tetragonal K2ZnGeSe4 in I-4, no. 82 by an optimally tuned hybrid with spin-orbit coupling → calculated VBM–CBM gap 3.30 eV